Simulation summary

ReCoGe (space group P-62m) by DFT-LDA -> computed band gap 0.0 eV